Computed values

L21 GaNi2Sc
functional: r2SCAN + Boltzmann transport with electron-phonon scattering
remark: this method missed its lab check on Hall coefficients for a constant mean free path
ordinary Hall coefficient R0 in the weak-field limit at 295 K (negative for electron-like carriers): 1.42 ×10⁻¹⁰ m³/C
lattice-scattering-limited Hall mobility at 295 K: 6.6 cm² V⁻¹ s⁻¹

lithium monoboride (LiB) (P63/mmc), crystal structure from r2SCAN
functional: r2SCAN + Boltzmann transport with a constant mean free path
remark: this method missed its lab check; the lattice has imaginary phonons at 295 K in one or more functionals; the mean Hall coefficient's sign depends on the scattering that is assumed; the bands' parts of the mean Hall coefficient nearly cancel, so unequal scattering could change even its sign; so anisotropic that a polycrystal's value can lie far from the mean
low-field Hall coefficient R0 for H ∥ a at T = 295 K: -5.53 ×10⁻¹⁰ m³/C
weak-field ordinary Hall constant at 295 K for a c-axis field (positive if hole-like): 0.552 ×10⁻¹⁰ m³/C
orientation-averaged normal Hall coefficient at 295 K (low field, negative for n-type conduction): -3.51 ×10⁻¹⁰ m³/C

ZnCdPt2 (P4/mmm)
functional: r2SCAN + Boltzmann transport with electron-phonon scattering
remark: this method missed its lab check on Hall coefficients for a constant mean free path
low-field Hall coefficient R0 for H ∥ a at T = 295 K: 0.074 ×10⁻¹⁰ m³/C
weak-field ordinary Hall constant at 295 K for a c-axis field (positive if hole-like): 1.54 ×10⁻¹⁰ m³/C
orientation-averaged normal Hall coefficient at 295 K (low field, negative for n-type conduction): 0.563 ×10⁻¹⁰ m³/C
μ_Hall (295 K, e-ph scattering only, from direction-averaged quantities): 17 cm² V⁻¹ s⁻¹

RuYSi (Pnma), structure optimized with r2SCAN, axes chosen so that c > a > b
functional: HSE06 + Boltzmann transport with a constant mean free path
remark: the same calculation in r2SCAN missed its lab check; so anisotropic that a polycrystal's value can lie far from the mean
low-field Hall coefficient R0 for H ∥ a at T = 295 K: 4.56 ×10⁻¹⁰ m³/C
ordinary low-field Hall coefficient RH for B ∥ b at 295 K (negative for electrons): 14.2 ×10⁻¹⁰ m³/C
weak-field ordinary Hall constant at 295 K for a c-axis field (positive if hole-like): 5.89 ×10⁻¹⁰ m³/C
orientation-averaged normal Hall coefficient at 295 K (low field, negative for n-type conduction): 8.22 ×10⁻¹⁰ m³/C

C40 niobium digermanide, crystal structure from r2SCAN
functional: r2SCAN + Boltzmann transport with a constant relaxation time
remark: this method missed its lab check on Hall coefficients for a constant mean free path
low-field Hall coefficient R0 for H ∥ a at T = 295 K: 1.72 ×10⁻¹⁰ m³/C
weak-field ordinary Hall constant at 295 K for a c-axis field (positive if hole-like): 0.706 ×10⁻¹⁰ m³/C
orientation-averaged normal Hall coefficient at 295 K (low field, negative for n-type conduction): 1.38 ×10⁻¹⁰ m³/C

Sn3Zr5P (P63/mcm), crystal structure from r2SCAN
functional: r2SCAN + Boltzmann transport with a constant mean free path
remark: this method missed its lab check; a component's sign depends on the scattering that is assumed
low-field Hall coefficient R0 for H ∥ a at T = 295 K: 9.31 ×10⁻¹⁰ m³/C
weak-field ordinary Hall constant at 295 K for a c-axis field (positive if hole-like): 1.20 ×10⁻¹⁰ m³/C
orientation-averaged normal Hall coefficient at 295 K (low field, negative for n-type conduction): 6.61 ×10⁻¹⁰ m³/C

In2Ca (P63/mmc), crystal structure from r2SCAN
functional: r2SCAN + Boltzmann transport with a constant relaxation time
remark: this method missed its lab check on Hall coefficients for a constant mean free path; the mean Hall coefficient's sign depends on the scattering that is assumed; so anisotropic that a polycrystal's value can lie far from the mean
low-field Hall coefficient R0 for H ∥ a at T = 295 K: 52.8 ×10⁻¹⁰ m³/C
weak-field ordinary Hall constant at 295 K for a c-axis field (positive if hole-like): 20.0 ×10⁻¹⁰ m³/C
orientation-averaged normal Hall coefficient at 295 K (low field, negative for n-type conduction): 41.8 ×10⁻¹⁰ m³/C

Al2NiLu (Cmcm), after r2SCAN structural relaxation, unit cell with a < c < b
functional: r2SCAN + Boltzmann transport with a constant relaxation time
remark: this method missed its lab check on Hall coefficients for a constant mean free path; a component's sign depends on the scattering that is assumed; so anisotropic that a polycrystal's value can lie far from the mean
low-field Hall coefficient R0 for H ∥ a at T = 295 K: -0.061 ×10⁻¹⁰ m³/C
ordinary low-field Hall coefficient RH for B ∥ b at 295 K (negative for electrons): 1.97 ×10⁻¹⁰ m³/C
weak-field ordinary Hall constant at 295 K for a c-axis field (positive if hole-like): 3.10 ×10⁻¹⁰ m³/C
orientation-averaged normal Hall coefficient at 295 K (low field, negative for n-type conduction): 1.67 ×10⁻¹⁰ m³/C

Fe2P-type dinickel phosphide, crystal structure from r2SCAN
functional: HSE06 + Boltzmann transport with a constant relaxation time
remark: the same calculation in r2SCAN missed its lab check on Hall coefficients for a constant mean free path; a component's sign depends on the scattering that is assumed
low-field Hall coefficient R0 for H ∥ a at T = 295 K: 2.13 ×10⁻¹⁰ m³/C
weak-field ordinary Hall constant at 295 K for a c-axis field (positive if hole-like): -1.07 ×10⁻¹⁰ m³/C
orientation-averaged normal Hall coefficient at 295 K (low field, negative for n-type conduction): 1.06 ×10⁻¹⁰ m³/C

HgPt2Se3 (P-3m1), r2SCAN structure
functional: r2SCAN with spin–orbit coupling + Boltzmann transport with a constant relaxation time
remark: the same calculation in r2SCAN missed its lab check on Hall coefficients for a constant mean free path
low-field Hall coefficient R0 for H ∥ a at T = 295 K: -104 ×10⁻¹⁰ m³/C
weak-field ordinary Hall constant at 295 K for a c-axis field (positive if hole-like): -99.9 ×10⁻¹⁰ m³/C
orientation-averaged normal Hall coefficient at 295 K (low field, negative for n-type conduction): -103 ×10⁻¹⁰ m³/C

Ta9Ni2S6 (P-62m), crystal structure from r2SCAN
functional: HSE06 + Boltzmann transport with a constant relaxation time
remark: the same calculation in r2SCAN missed its lab check on Hall coefficients for a constant mean free path; so anisotropic that a polycrystal's value can lie far from the mean
low-field Hall coefficient R0 for H ∥ a at T = 295 K: 0.822 ×10⁻¹⁰ m³/C
weak-field ordinary Hall constant at 295 K for a c-axis field (positive if hole-like): 153 ×10⁻¹⁰ m³/C
orientation-averaged normal Hall coefficient at 295 K (low field, negative for n-type conduction): 51.6 ×10⁻¹⁰ m³/C

Pd3S (Cmcm), r²SCAN geometry, b < c < a setting
functional: r2SCAN with spin–orbit coupling + Boltzmann transport with a constant relaxation time
remark: the same calculation in r2SCAN missed its lab check on Hall coefficients for a constant mean free path; the mean Hall coefficient's sign depends on the scattering that is assumed; so anisotropic that a polycrystal's value can lie far from the mean
low-field Hall coefficient R0 for H ∥ a at T = 295 K: -16.2 ×10⁻¹⁰ m³/C
ordinary low-field Hall coefficient RH for B ∥ b at 295 K (negative for electrons): -0.623 ×10⁻¹⁰ m³/C
weak-field ordinary Hall constant at 295 K for a c-axis field (positive if hole-like): -3.17 ×10⁻¹⁰ m³/C
orientation-averaged normal Hall coefficient at 295 K (low field, negative for n-type conduction): -6.66 ×10⁻¹⁰ m³/C

Lu8Te (P-62m), crystal structure from r2SCAN
functional: r2SCAN with spin–orbit coupling + Boltzmann transport with a constant mean free path
remark: the same calculation in r2SCAN missed its lab check; a component's sign depends on the scattering that is assumed; so anisotropic that a polycrystal's value can lie far from the mean
low-field Hall coefficient R0 for H ∥ a at T = 295 K: -4.01 ×10⁻¹⁰ m³/C
weak-field ordinary Hall constant at 295 K for a c-axis field (positive if hole-like): -1.11 ×10⁻¹⁰ m³/C
orientation-averaged normal Hall coefficient at 295 K (low field, negative for n-type conduction): -3.04 ×10⁻¹⁰ m³/C

Ti6Ge5 (Ibam), r2SCAN-relaxed structure, c < a < b
functional: r2SCAN with spin–orbit coupling + Boltzmann transport with a constant relaxation time
remark: the same calculation in r2SCAN missed its lab check on Hall coefficients for a constant mean free path; the mean Hall coefficient's sign depends on the scattering that is assumed; so anisotropic that a polycrystal's value can lie far from the mean
low-field Hall coefficient R0 for H ∥ a at T = 295 K: 7.54 ×10⁻¹⁰ m³/C
ordinary low-field Hall coefficient RH for B ∥ b at 295 K (negative for electrons): -0.060 ×10⁻¹⁰ m³/C
weak-field ordinary Hall constant at 295 K for a c-axis field (positive if hole-like): 1.04 ×10⁻¹⁰ m³/C
orientation-averaged normal Hall coefficient at 295 K (low field, negative for n-type conduction): 2.84 ×10⁻¹⁰ m³/C

LuPd3 (Pm-3m), r2SCAN structure
functional: HSE06 + Boltzmann transport with a constant mean free path
remark: the same calculation in r2SCAN missed its lab check
ordinary Hall coefficient R0 in the weak-field limit at 295 K (negative for electron-like carriers): 1.39 ×10⁻¹⁰ m³/C

AlLa3 (Pm-3m)
functional: PBEsol + Boltzmann transport with electron-phonon scattering
remark: the same calculation in r2SCAN missed its lab check on Hall coefficients for a constant mean free path; the lattice has imaginary phonons at 295 K in one or more functionals; the mean free path is too short for Boltzmann transport to be reliable; the phonons aren't converged
ordinary Hall coefficient R0 in the weak-field limit at 295 K (negative for electron-like carriers): -0.536 ×10⁻¹⁰ m³/C
lattice-scattering-limited Hall mobility at 295 K: 0.54 cm² V⁻¹ s⁻¹

AuMg3 (P63/mmc), crystal structure from r2SCAN
functional: PBEsol + Boltzmann transport with a constant mean free path
remark: the same calculation in r2SCAN missed its lab check
low-field Hall coefficient R0 for H ∥ a at T = 295 K: 2.91 ×10⁻¹⁰ m³/C
weak-field ordinary Hall constant at 295 K for a c-axis field (positive if hole-like): 1.21 ×10⁻¹⁰ m³/C
orientation-averaged normal Hall coefficient at 295 K (low field, negative for n-type conduction): 2.34 ×10⁻¹⁰ m³/C

Rh3YB2 (P6/mmm), crystal structure from r2SCAN
functional: PBEsol + Boltzmann transport with a constant relaxation time
remark: the same calculation in r2SCAN missed its lab check on Hall coefficients for a constant mean free path; a component's sign depends on the scattering that is assumed; so anisotropic that a polycrystal's value can lie far from the mean
low-field Hall coefficient R0 for H ∥ a at T = 295 K: 1.43 ×10⁻¹⁰ m³/C
weak-field ordinary Hall constant at 295 K for a c-axis field (positive if hole-like): -2.50 ×10⁻¹⁰ m³/C
orientation-averaged normal Hall coefficient at 295 K (low field, negative for n-type conduction): 0.122 ×10⁻¹⁰ m³/C

shandite-type Tl2Pd3S2, crystal structure from r2SCAN
functional: HSE06 + Boltzmann transport with a constant relaxation time
remark: the same calculation in r2SCAN missed its lab check on Hall coefficients for a constant mean free path; a component's sign depends on the scattering that is assumed
low-field Hall coefficient R0 for H ∥ a at T = 295 K: -4.14 ×10⁻¹⁰ m³/C
weak-field ordinary Hall constant at 295 K for a c-axis field (positive if hole-like): -2.93 ×10⁻¹⁰ m³/C
orientation-averaged normal Hall coefficient at 295 K (low field, negative for n-type conduction): -3.74 ×10⁻¹⁰ m³/C

Mg5Ga2 (Ibam), r2SCAN structure, axes c < a < b
functional: PBEsol + Boltzmann transport with a constant relaxation time
remark: the same calculation in r2SCAN missed its lab check on Hall coefficients for a constant mean free path; the mean Hall coefficient's sign depends on the scattering that is assumed
low-field Hall coefficient R0 for H ∥ a at T = 295 K: -0.959 ×10⁻¹⁰ m³/C
ordinary low-field Hall coefficient RH for B ∥ b at 295 K (negative for electrons): -1.93 ×10⁻¹⁰ m³/C
weak-field ordinary Hall constant at 295 K for a c-axis field (positive if hole-like): 0.417 ×10⁻¹⁰ m³/C
orientation-averaged normal Hall coefficient at 295 K (low field, negative for n-type conduction): -0.825 ×10⁻¹⁰ m³/C

Rh3Nb (P63/mmc), crystal structure from r2SCAN
functional: r2SCAN with spin–orbit coupling + Boltzmann transport with a constant relaxation time
remark: the same calculation in r2SCAN missed its lab check on Hall coefficients for a constant mean free path; may not be converged
low-field Hall coefficient R0 for H ∥ a at T = 295 K: 1.94 ×10⁻¹⁰ m³/C
weak-field ordinary Hall constant at 295 K for a c-axis field (positive if hole-like): 4.64 ×10⁻¹⁰ m³/C
orientation-averaged normal Hall coefficient at 295 K (low field, negative for n-type conduction): 2.84 ×10⁻¹⁰ m³/C

Hg2Cs (Imma), r²SCAN geometry, a < b < c setting
functional: LAK + Boltzmann transport with a constant mean free path
remark: the same calculation in r2SCAN missed its lab check; a component's sign depends on the scattering that is assumed
low-field Hall coefficient R0 for H ∥ a at T = 295 K: -4.99 ×10⁻¹⁰ m³/C
ordinary low-field Hall coefficient RH for B ∥ b at 295 K (negative for electrons): -3.78 ×10⁻¹⁰ m³/C
weak-field ordinary Hall constant at 295 K for a c-axis field (positive if hole-like): 1.77 ×10⁻¹⁰ m³/C
orientation-averaged normal Hall coefficient at 295 K (low field, negative for n-type conduction): -2.34 ×10⁻¹⁰ m³/C

BiReO4 (Cmcm), r2SCAN structure, axes a < c < b
functional: LAK + Boltzmann transport with a constant relaxation time
remark: the same calculation in r2SCAN missed its lab check on Hall coefficients for a constant mean free path; the mean Hall coefficient's sign depends on the scattering that is assumed; so anisotropic that a polycrystal's value can lie far from the mean; numerically unsure, as it hardly conducts in one direction
low-field Hall coefficient R0 for H ∥ a at T = 295 K: 1.98 ×10⁻¹⁰ m³/C
ordinary low-field Hall coefficient RH for B ∥ b at 295 K (negative for electrons): 0.293 ×10⁻¹⁰ m³/C
weak-field ordinary Hall constant at 295 K for a c-axis field (positive if hole-like): -0.612 ×10⁻¹⁰ m³/C
orientation-averaged normal Hall coefficient at 295 K (low field, negative for n-type conduction): 0.553 ×10⁻¹⁰ m³/C

RuTiP (P-62m), crystal structure from r2SCAN
functional: r2SCAN with spin–orbit coupling + Boltzmann transport with a constant relaxation time
remark: the same calculation in r2SCAN missed its lab check on Hall coefficients for a constant mean free path; a component's sign depends on the scattering that is assumed; so anisotropic that a polycrystal's value can lie far from the mean
low-field Hall coefficient R0 for H ∥ a at T = 295 K: -1.13 ×10⁻¹⁰ m³/C
weak-field ordinary Hall constant at 295 K for a c-axis field (positive if hole-like): 13.8 ×10⁻¹⁰ m³/C
orientation-averaged normal Hall coefficient at 295 K (low field, negative for n-type conduction): 3.85 ×10⁻¹⁰ m³/C